Relaxed structures from a DFT study of these cases:
- Pt on Si's site with added H near the interface of Si3N4 on Si(001)
- Pt on Si's site near the interface of Si3N4 on Si(001)

They can include metastable forms and reference structures, such as a clean host or a free molecule. Learned potentials proposed many of the starting structures, and made any amorphous part.

A periodic cell (H19N72PtSi162, charge -1), relaxed in HSE06:
254
Lattice="11.5491 0 0 0 11.5491 0 0.5542 0.4135 28.1478" pbc="T T T"
N 6.868 3.528 0.036
Si 6.558 8.941 0.031
N 11.41 5.006 0.111
N 6.549 10.628 0.122
H 0.095 5.976 0.272
N 4.043 3.936 0.469
N 4.152 0.218 0.574
Si 9.706 0.45 0.804
Si 9.924 4.544 0.984
Si 9.717 8.469 0.962
Si 2.488 3.458 1.147
Si 5.643 3.794 1.215
Si 2.546 11.516 1.238
Si 2.816 7.718 1.342
Si 5.638 11.403 1.411
Si 5.209 7.825 1.548
Si 9.959 2.358 2.223
Si 2.125 5.652 2.344
Si 9.77 6.384 2.369
Si 5.882 5.799 2.506
Si 9.628 10.198 2.482
Si 5.985 1.907 2.576
Si 2.163 9.634 2.58
Si 2.265 1.801 2.706
Si 5.707 9.669 2.928
Si 8.027 2.151 3.726
Si 0.181 6.042 3.697
Si 0.195 2.138 3.791
Si 7.87 6.039 3.762
Si 0.095 9.872 3.768
Si 3.963 5.76 3.884
Si 7.816 9.841 3.945
Si 4.141 1.921 4.06
Si 3.835 9.727 4.224
Si 0.172 4.099 5.111
Si 7.919 4.071 5.113
Si 0.159 7.909 5.137
Si 0.155 0.211 5.194
Si 7.882 0.258 5.223
Si 7.836 7.874 5.223
Si 4.038 3.919 5.304
Si 3.939 7.687 5.312
Si 3.996 0.113 5.498
Si 9.814 4.05 6.515
Si 9.787 7.838 6.529
Si 9.796 0.164 6.596
Si 2.052 4.02 6.564
Si 6.012 4.021 6.561
Si 2.012 7.829 6.609
Si 5.921 7.822 6.59
Si 2.001 0.188 6.69
Si 6.005 0.172 6.686
Si 9.792 2.139 7.908
Si 9.779 5.944 7.931
Si 9.786 9.736 7.925
Si 2.024 2.14 7.985
Si 5.965 2.135 7.979
Si 2.039 5.919 7.963
Si 5.954 5.921 7.96
Si 2.054 9.747 7.969
Si 5.962 9.734 7.965
Si 3.994 2.139 9.291
Si 7.896 2.133 9.318
Si 11.662 2.141 9.337
Si 3.998 5.938 9.289
Si 7.861 5.922 9.33
Si 11.679 5.94 9.32
Si 7.878 9.706 9.324
Si 11.686 9.716 9.326
Si 4.01 9.751 9.294
Si 4.012 0.159 10.576
Si 7.889 11.697 10.576
Si 11.678 11.693 10.582
Si 7.834 4.034 10.738
Si 3.978 4.052 10.684
Si 11.66 4.07 10.705
Si 4.009 7.83 10.7
Si 7.859 7.801 10.749
Si 11.72 7.812 10.753
Si 2.064 0.185 11.882
Si 5.96 0.189 11.889
Si 2.048 4.09 12.034
Si 9.784 11.657 11.955
Si 5.866 3.986 12.089
Si 9.766 4.049 12.088
Si 2.121 7.836 12.134
Si 5.905 7.797 12.115
Si 9.789 7.769 12.117
Si 2.103 2.092 13.211
Si 9.758 2.038 13.268
Si 2.094 9.885 13.326
Si 5.973 9.855 13.274
Si 5.769 1.989 13.364
Si 9.799 9.753 13.356
Si 2.131 5.911 13.582
Si 5.872 5.862 13.553
Si 9.793 5.895 13.597
Si 7.796 1.988 14.498
Si 11.714 2.029 14.516
Si 4.064 10.139 14.589
Si 7.864 9.738 14.681
Si 11.723 9.792 14.707
Pt 3.882 2.336 14.755
Si 7.801 5.816 14.925
Si 11.765 5.91 14.984
Si 4.021 5.882 15.099
H 2.461 2.915 15.293
Si 4.127 8.26 15.943
Si 7.875 11.722 15.933
Si 11.69 11.758 15.991
Si 4.097 0.467 16.144
Si 7.846 3.699 16.072
Si 11.75 3.765 16.084
Si 7.778 7.855 16.139
Si 11.853 7.981 16.232
Si 4.012 3.669 16.717
H 9.622 9.799 17.129
Si 9.73 0.681 17.264
Si 9.808 3.152 17.271
Si 9.754 8.307 17.296
Si 2.039 0.278 17.394
Si 2.373 8.691 17.386
Si 6.063 11.702 17.413
Si 5.913 8.531 17.454
Si 6.181 3.208 17.691
Si 1.828 3.319 17.782
N 6.1 10.121 18.184
N 2.134 10.265 18.239
N 6.333 1.541 18.496
N 1.614 1.645 18.501
N 2.784 7.446 18.548
N 5.66 7.372 18.729
H 6.364 6.641 18.757
N 9.819 3.994 18.875
H 11.6 7.21 18.899
H 6.845 10.07 18.887
N 6.681 4.344 18.974
N 1.335 4.54 18.977
Si 4.189 6.844 19.41
N 11.161 9.886 19.43
Si 9.958 11.151 19.381
N 4.032 5.115 19.463
Si 1.374 7.352 19.539
Si 9.853 8.711 19.608
Si 8.251 4.07 19.687
Si 11.336 4.245 19.771
Si 1.274 10.163 19.771
Si 0.784 1.364 20.053
N 8.784 10.07 20.112
N 10.68 0.85 20.247
Si 6.444 1.7 20.237
Si 5.392 4.312 20.2
Si 2.479 4.918 20.276
H 10.058 1.629 20.428
N 1.664 8.753 20.545
N 7.848 2.632 20.642
N 5.13 2.716 20.719
N 0.501 2.917 20.668
N 1.757 6.358 20.828
N 1.614 11.54 20.806
H 4.017 10.247 20.891
N 9.328 7.768 20.994
H 6.16 8.691 21.034
N 8.415 5.058 21.102
N 4.173 7.187 21.191
N 10.966 5.066 21.284
N 6.013 0.578 21.527
Si 2.598 7.743 21.529
H 6.534 5.798 21.616
Si 8.381 9.226 21.59
N 5.795 5.111 21.681
Si 9.617 6.157 21.694
N 6.654 9.244 21.731
N 3.097 4.389 21.823
N 4.011 10.411 21.897
Si 8.321 3.602 22.009
Si 11.26 3.487 22.052
Si 4.902 1.803 22.166
Si 4.295 5.713 22.21
Si 2.668 11.484 22.226
Si 5.725 10.586 22.296
N 3.187 1.584 22.369
N 9.798 2.781 22.399
H 11.607 8.732 22.461
Si 2.517 3.115 22.836
H 11.024 11.589 22.81
N 11.32 7.964 23.053
N 2.422 8.09 23.118
N 0.836 3.05 23.224
N 8.986 9.55 23.229
N 9.293 6.428 23.427
N 8.011 3.813 23.72
N 5.45 2.032 23.829
Si 9.829 8.092 23.825
N 2.103 10.852 23.804
N 10.897 11.539 23.818
N 8.234 0.95 23.877
Si 9.12 2.419 23.916
N 4.228 5.95 23.921
Si 1.12 7.435 23.937
N 6.071 10.821 24.01
N 1.375 5.796 24.111
Si 9.238 11.084 24.184
H 4.429 7.93 24.254
Si 2.672 9.264 24.313
N 3.09 3.527 24.381
Si 6.597 0.881 24.452
H 0.616 5.282 24.545
Si 8.405 5.33 24.486
N 4.303 8.834 24.698
Si 12 2.752 24.844
Si 2.842 5.201 24.752
Si 0.807 11.55 24.772
N 7.05 6.291 24.901
Si 5.499 5.637 25.023
N 10.294 2.522 25.081
Si 4.472 2.79 25.075
N 1.41 8.45 25.323
Si 5.568 9.771 25.289
N 1.303 1.49 25.538
N 10.105 8.406 25.55
N 5.237 4.138 25.796
N 11.959 4.089 25.909
N 8.809 10.833 25.859
N 9.128 4.893 26.021
N 11.893 10.725 26.145
N 6.58 1.003 26.196
N 3.933 1.723 26.318
Si 10.32 3.73 26.259
N 6.988 8.833 26.285
Si 11.665 9.05 26.253
Si 8.824 9.223 26.353
N 2.822 5.335 26.495
Si 6.774 7.068 26.451
N 4.762 10.572 26.53
N 5.199 6.513 26.573
Si 2.315 1.713 26.944
Si 5.044 0.626 27.005
H 4.042 10.033 26.987
Si 8.002 11.93 27.037
Si 4.446 5.058 27.075
Si 1.429 4.568 27.168
H 10.265 3.246 27.64
Si 8.588 5.081 27.686
N 7.792 6.58 27.701
Si 11.995 11.08 27.823
N 9.03 1.318 27.909
N 2.072 3.176 27.941
N 11.598 9.258 28.018
N 2.034 11.883 27.998
H 7.762 2.975 28.128
H 8.388 7.311 28.076
H 2.989 8.314 28.06
N 8.841 8.994 28.06

A periodic cell (H19N72PtSi162, net moment 1 μB), relaxed in HSE06:
254
Lattice="11.5491 0 0 0 11.5491 0 0.5542 0.4135 28.1478" pbc="T T T"
N 6.871 3.531 0.039
Si 6.558 8.943 0.03
N 11.414 5.008 0.113
N 6.549 10.63 0.121
H 0.095 5.982 0.261
N 4.047 3.941 0.471
N 4.156 0.222 0.574
Si 9.709 0.452 0.8
Si 9.926 4.55 0.982
Si 9.716 8.473 0.962
Si 2.492 3.461 1.147
Si 5.647 3.8 1.216
Si 2.55 11.52 1.237
Si 2.823 7.722 1.346
Si 5.643 11.408 1.41
Si 5.215 7.831 1.554
Si 9.965 2.364 2.218
Si 2.132 5.658 2.347
Si 9.775 6.39 2.37
Si 5.89 5.807 2.512
Si 9.634 10.204 2.482
Si 5.992 1.913 2.576
Si 2.172 9.64 2.582
Si 2.271 1.805 2.707
Si 5.717 9.677 2.931
Si 8.036 2.159 3.725
Si 0.188 6.053 3.697
Si 0.201 2.147 3.787
Si 7.881 6.051 3.77
Si 0.103 9.883 3.764
Si 3.971 5.772 3.889
Si 7.827 9.85 3.95
Si 4.149 1.93 4.059
Si 3.844 9.737 4.226
Si 0.183 4.109 5.108
Si 7.932 4.079 5.115
Si 0.172 7.925 5.135
Si 0.166 0.222 5.192
Si 7.895 0.269 5.225
Si 7.856 7.888 5.236
Si 4.05 3.928 5.304
Si 3.953 7.7 5.318
Si 4.007 0.123 5.5
Si 9.83 4.061 6.516
Si 9.814 7.863 6.543
Si 9.811 0.176 6.598
Si 2.062 4.032 6.561
Si 6.025 4.033 6.56
Si 2.021 7.847 6.609
Si 5.937 7.839 6.596
Si 2.011 0.202 6.689
Si 6.017 0.185 6.687
Si 9.813 2.148 7.909
Si 9.813 5.958 7.927
Si 9.811 9.765 7.949
Si 5.981 2.148 7.978
Si 2.038 2.155 7.983
Si 2.053 5.934 7.957
Si 5.973 5.934 7.958
Si 2.065 9.765 7.973
Si 5.979 9.753 7.973
Si 4.009 2.158 9.288
Si 7.914 2.151 9.313
Si 11.683 2.154 9.344
Si 11.705 5.948 9.329
Si 4.01 5.963 9.277
Si 7.894 5.957 9.309
Si 7.892 9.729 9.339
Si 4.021 9.762 9.295
Si 11.718 9.744 9.357
Si 4.023 0.177 10.57
Si 7.914 0.179 10.591
Si 11.713 0.183 10.626
Si 3.997 4.079 10.667
Si 7.89 4.069 10.702
Si 11.693 4.072 10.72
Si 4.017 7.843 10.703
Si 7.87 7.817 10.751
Si 11.731 7.821 10.758
Si 2.121 0.186 11.941
Si 5.96 0.179 11.888
Si 5.921 4.086 12.02
Si 9.804 11.673 11.981
Si 2.089 4.105 12.057
Si 9.793 4.075 12.098
Si 2.127 7.831 12.134
Si 5.913 7.813 12.115
Si 9.798 7.784 12.115
Si 5.84 2.1 13.223
Si 2.186 2.126 13.27
Si 9.806 2.064 13.279
Si 2.093 9.861 13.343
Si 5.971 9.861 13.286
Si 9.8 9.757 13.365
Si 2.144 5.925 13.609
Si 5.872 5.892 13.575
Si 9.8 5.919 13.603
H 3.959 3.71 13.937
Si 7.796 2.007 14.539
Si 11.785 2.028 14.605
Si 4.056 10.063 14.598
Si 7.863 9.736 14.682
Si 11.718 9.784 14.715
Pt 4.029 2.31 14.756
Si 7.806 5.842 14.928
Si 11.764 5.93 14.991
Si 4.02 5.914 15.148
Si 7.845 11.713 15.934
Si 4.123 8.237 15.967
Si 11.671 11.729 16.023
Si 4.038 0.366 16.111
Si 7.853 3.733 16.083
Si 11.725 3.796 16.104
Si 7.771 7.867 16.154
Si 11.849 7.987 16.25
Si 3.975 3.829 16.657
H 9.618 9.806 17.124
Si 9.698 0.678 17.268
Si 9.796 3.149 17.277
Si 9.748 8.315 17.304
Si 2.371 8.692 17.402
Si 6.021 11.693 17.406
Si 2.027 11.792 17.409
Si 5.9 8.535 17.471
Si 6.172 3.205 17.664
Si 1.799 3.313 17.755
N 6.086 10.127 18.195
N 2.118 10.252 18.266
N 6.279 1.548 18.468
N 1.636 1.645 18.484
N 2.771 7.439 18.553
N 5.648 7.372 18.738
H 6.368 6.659 18.793
N 9.807 3.989 18.87
H 11.587 7.199 18.893
H 6.822 10.087 18.907
N 6.655 4.332 18.955
N 1.33 4.53 18.957
N 4.018 5.1 19.44
Si 4.175 6.835 19.412
N 11.144 9.885 19.433
Si 9.943 11.149 19.386
Si 1.358 7.341 19.541
Si 9.835 8.713 19.615
Si 8.232 4.064 19.675
Si 11.328 4.243 19.765
Si 1.254 10.153 19.792
Si 0.794 1.366 20.048
N 8.769 10.075 20.119
N 10.684 0.867 20.205
Si 6.421 1.696 20.226
Si 5.374 4.303 20.195
Si 2.469 4.902 20.271
H 10.064 1.645 20.396
N 7.832 2.624 20.621
N 1.637 8.736 20.555
N 5.112 2.71 20.712
N 0.507 2.921 20.661
N 1.743 6.34 20.822
N 1.602 11.538 20.809
H 4.01 10.252 20.886
N 9.31 7.764 20.99
H 6.147 8.681 21.039
N 8.402 5.049 21.088
N 4.155 7.172 21.186
N 10.953 5.06 21.274
N 6.001 0.572 21.514
Si 2.58 7.726 21.533
H 6.525 5.792 21.604
Si 8.367 9.223 21.598
N 5.784 5.108 21.666
Si 9.602 6.152 21.688
N 6.641 9.238 21.732
N 3.095 4.38 21.815
N 4.002 10.407 21.894
Si 11.254 3.482 22.047
Si 8.314 3.59 21.996
Si 4.893 1.797 22.165
Si 4.287 5.705 22.212
Si 2.662 11.48 22.232
Si 5.714 10.582 22.296
N 3.179 1.58 22.366
N 9.792 2.767 22.38
H 11.604 8.733 22.472
Si 2.511 3.111 22.836
H 11.026 11.577 22.811
N 11.315 7.957 23.052
N 2.416 8.081 23.12
N 0.829 3.049 23.219
N 8.981 9.545 23.229
N 9.285 6.423 23.419
N 8.01 3.809 23.706
N 5.446 2.029 23.823
Si 9.824 8.087 23.826
N 2.098 10.846 23.804
N 10.894 11.534 23.819
N 8.23 0.946 23.87
Si 9.117 2.413 23.905
N 4.224 5.945 23.918
Si 1.113 7.429 23.941
N 6.065 10.82 24.007
N 1.371 5.789 24.11
Si 9.234 11.081 24.184
H 4.428 7.929 24.253
Si 2.668 9.257 24.314
Si 6.595 0.879 24.45
N 3.086 3.524 24.378
H 0.613 5.275 24.547
Si 8.398 5.325 24.48
N 4.3 8.833 24.696
Si 11.998 2.75 24.843
Si 2.838 5.197 24.753
Si 0.803 11.547 24.774
N 7.046 6.289 24.895
Si 5.496 5.636 25.022
N 10.291 2.523 25.07
Si 4.47 2.788 25.073
N 1.405 8.445 25.324
Si 5.564 9.77 25.289
N 1.301 1.488 25.537
N 10.101 8.403 25.549
N 5.235 4.136 25.793
N 11.956 4.085 25.911
N 8.807 10.833 25.857
N 9.123 4.89 26.014
N 11.892 10.722 26.147
N 6.58 1.003 26.192
N 3.931 1.722 26.316
Si 10.314 3.728 26.253
N 6.986 8.833 26.284
Si 11.662 9.047 26.255
Si 6.773 7.067 26.447
Si 8.822 9.223 26.353
N 2.82 5.333 26.494
N 4.761 10.571 26.53
N 5.197 6.512 26.569
Si 2.315 1.713 26.943
Si 5.044 0.626 27.004
H 4.038 10.034 26.987
Si 8.002 11.931 27.035
Si 4.446 5.057 27.074
Si 1.427 4.566 27.168
H 10.252 3.246 27.634
Si 8.589 5.083 27.681
N 7.791 6.581 27.697
Si 11.997 11.079 27.824
N 9.031 1.318 27.908
N 2.074 3.177 27.943
N 11.599 9.257 28.021
N 2.036 11.884 28
H 7.764 2.978 28.13
H 8.386 7.313 28.071
H 2.995 8.32 28.066
N 8.841 8.996 28.061

A periodic cell (H19N72PtSi162, charge -3), relaxed in HSE06:
254
Lattice="11.5491 0 0 0 11.5491 0 0.5542 0.4135 28.1478" pbc="T T T"
N 6.869 3.529 0.031
Si 6.558 8.941 0.028
N 11.41 5.006 0.108
N 6.546 10.628 0.115
H 0.11 5.97 0.288
N 4.048 3.934 0.464
N 4.156 0.223 0.566
Si 9.706 0.45 0.807
Si 9.924 4.547 0.984
Si 9.717 8.471 0.961
Si 2.493 3.459 1.146
Si 5.647 3.795 1.215
Si 2.55 11.519 1.234
Si 2.824 7.719 1.345
Si 5.64 11.406 1.408
Si 5.217 7.826 1.551
Si 9.962 2.359 2.227
Si 2.134 5.654 2.347
Si 9.774 6.385 2.372
Si 5.888 5.798 2.511
Si 9.633 10.199 2.484
Si 5.99 1.909 2.579
Si 2.175 9.639 2.58
Si 2.27 1.803 2.706
Si 5.714 9.674 2.927
Si 8.031 2.15 3.735
Si 0.191 6.043 3.699
Si 0.202 2.14 3.793
Si 7.875 6.038 3.771
Si 0.108 9.878 3.766
Si 3.971 5.76 3.893
Si 7.822 9.842 3.951
Si 4.146 1.921 4.064
Si 3.845 9.728 4.229
Si 0.184 4.1 5.119
Si 7.928 4.069 5.127
Si 0.179 7.915 5.132
Si 0.169 0.213 5.2
Si 7.892 0.256 5.235
Si 7.845 7.875 5.233
Si 4.048 3.918 5.314
Si 3.951 7.689 5.322
Si 4.008 0.113 5.506
Si 9.829 4.048 6.526
Si 9.811 7.842 6.518
Si 9.812 0.161 6.604
Si 2.062 4.018 6.58
Si 6.021 4.018 6.578
Si 2.024 7.831 6.621
Si 5.931 7.821 6.607
Si 2.014 0.189 6.703
Si 6.015 0.171 6.701
Si 9.813 2.133 7.92
Si 9.813 5.958 7.923
Si 9.809 9.729 7.926
Si 2.04 2.139 8.006
Si 5.977 2.131 8.001
Si 2.056 5.921 7.979
Si 5.966 5.919 7.979
Si 2.069 9.748 7.987
Si 5.972 9.735 7.987
Si 4.009 2.137 9.323
Si 7.918 2.133 9.327
Si 4.008 5.924 9.319
Si 7.903 5.943 9.313
Si 11.696 5.928 9.337
Si 7.904 9.704 9.327
Si 11.701 9.715 9.344
Si 4.019 9.758 9.326
Si 11.678 2.135 9.36
Si 4.016 0.164 10.623
Si 7.907 11.69 10.584
Si 11.704 11.687 10.614
Si 3.999 4.042 10.729
Si 7.888 4.064 10.71
Si 11.712 4.061 10.736
Si 4.016 7.825 10.722
Si 7.866 7.805 10.758
Si 11.735 7.803 10.766
Si 5.99 0.21 11.905
Si 2.067 0.203 11.95
Si 9.798 11.667 11.971
Si 2.079 4.005 12.112
Si 5.951 4.013 12.054
Si 9.8 4.043 12.094
Si 5.913 7.801 12.14
Si 9.796 7.771 12.125
Si 2.127 7.803 12.16
Si 9.812 2.042 13.3
Si 5.841 2.059 13.315
Si 2.097 9.858 13.334
Si 5.953 9.871 13.285
Si 2.207 2.046 13.373
Si 9.794 9.755 13.367
Si 2.161 5.871 13.613
Si 5.863 5.853 13.574
Si 9.803 5.894 13.604
H 4.065 3.831 13.953
Si 7.828 2.01 14.472
Si 11.766 2.008 14.539
Si 4.044 10.112 14.624
Pt 4.047 2.412 14.749
Si 7.849 9.752 14.683
Si 11.721 9.785 14.715
Si 7.801 5.824 14.925
Si 11.775 5.898 14.989
Si 4.027 5.851 15.17
Si 4.115 8.234 15.931
Si 7.82 11.748 15.922
Si 11.673 11.744 16.015
Si 4.012 0.467 16.068
Si 7.829 3.705 16.065
Si 11.76 3.753 16.087
Si 7.755 7.865 16.14
Si 11.853 7.972 16.239
Si 3.988 3.763 16.639
H 9.617 9.796 17.146
Si 9.688 0.682 17.246
Si 9.799 3.158 17.25
Si 9.742 8.3 17.286
Si 2.047 0.259 17.384
Si 5.878 8.56 17.448
Si 2.383 8.704 17.389
Si 5.966 11.724 17.369
Si 6.116 3.254 17.648
Si 1.859 3.336 17.751
N 6.076 10.15 18.174
N 2.124 10.258 18.267
N 1.631 1.649 18.492
N 6.268 1.567 18.465
N 2.778 7.464 18.572
H 6.351 6.666 18.745
N 5.657 7.408 18.749
H 6.856 10.117 18.836
N 9.813 3.996 18.871
H 11.585 7.215 18.912
N 6.672 4.363 18.969
N 1.331 4.552 18.974
Si 4.187 6.866 19.415
N 11.145 9.89 19.439
Si 9.943 11.158 19.356
N 4.029 5.143 19.492
Si 1.363 7.36 19.544
Si 9.844 8.713 19.596
Si 8.24 4.073 19.664
Si 11.334 4.249 19.754
Si 1.257 10.164 19.774
Si 0.786 1.372 20.02
N 8.774 10.073 20.11
N 10.677 0.858 20.219
Si 6.417 1.714 20.194
Si 5.394 4.331 20.191
Si 2.47 4.929 20.268
H 10.059 1.649 20.351
N 7.832 2.63 20.623
N 1.631 8.758 20.571
N 5.12 2.738 20.722
N 0.495 2.919 20.658
N 1.747 6.365 20.837
N 1.597 11.547 20.811
H 3.997 10.233 20.892
N 9.323 7.772 20.999
H 6.169 8.73 20.991
N 8.405 5.054 21.094
N 4.166 7.204 21.206
N 10.957 5.066 21.281
N 5.999 0.59 21.509
Si 2.586 7.746 21.53
H 6.521 5.815 21.623
Si 8.374 9.232 21.577
N 5.791 5.119 21.69
Si 9.605 6.152 21.68
N 6.645 9.251 21.726
N 3.081 4.399 21.827
N 4 10.416 21.895
Si 11.251 3.486 22.034
Si 8.31 3.594 21.986
Si 4.897 1.815 22.151
Si 4.284 5.72 22.2
Si 2.656 11.494 22.212
Si 5.716 10.599 22.276
N 3.183 1.59 22.37
N 9.789 2.777 22.388
H 11.602 8.689 22.403
Si 2.507 3.121 22.826
H 11.021 11.592 22.805
N 11.32 7.976 23.063
N 2.419 8.092 23.125
N 0.825 3.056 23.218
N 8.974 9.552 23.227
N 9.285 6.431 23.42
N 8.006 3.814 23.709
N 5.445 2.037 23.823
Si 9.821 8.096 23.812
N 2.099 10.859 23.804
N 10.891 11.541 23.814
N 8.229 0.953 23.875
Si 9.115 2.423 23.902
N 4.219 5.952 23.92
Si 1.116 7.444 23.94
N 6.065 10.827 23.999
N 1.367 5.805 24.122
H 4.424 7.939 24.244
Si 9.231 11.084 24.176
Si 2.668 9.272 24.308
Si 6.591 0.886 24.442
N 3.078 3.528 24.38
H 0.602 5.288 24.538
Si 8.399 5.33 24.472
Si 2.835 5.203 24.748
N 4.299 8.837 24.699
Si 11.995 2.755 24.836
Si 0.801 11.552 24.767
N 7.043 6.289 24.895
Si 5.491 5.638 25.014
N 10.288 2.525 25.072
Si 4.464 2.792 25.065
N 1.41 8.457 25.329
Si 5.565 9.778 25.277
N 1.296 1.493 25.536
N 10.101 8.407 25.544
N 5.232 4.138 25.789
N 11.954 4.086 25.911
N 8.806 10.834 25.854
N 9.123 4.894 26.012
N 11.884 10.731 26.143
N 6.579 1.006 26.189
Si 11.659 9.055 26.249
N 3.929 1.723 26.311
Si 10.313 3.73 26.251
N 6.987 8.834 26.278
Si 8.821 9.224 26.348
Si 6.771 7.068 26.442
N 2.82 5.335 26.494
N 4.765 10.575 26.523
N 5.196 6.513 26.569
Si 2.312 1.714 26.938
Si 5.044 0.63 26.998
H 4.046 10.035 26.982
Si 8 11.93 27.031
Si 4.446 5.056 27.07
Si 1.427 4.567 27.166
H 10.249 3.246 27.632
Si 8.589 5.083 27.679
N 7.792 6.581 27.691
Si 11.992 11.084 27.822
N 9.03 1.313 27.907
N 2.074 3.176 27.938
N 11.595 9.261 28.015
N 2.035 11.884 27.994
H 7.767 2.978 28.128
H 8.384 7.313 28.069
H 2.999 8.314 28.062
N 8.841 8.995 28.056
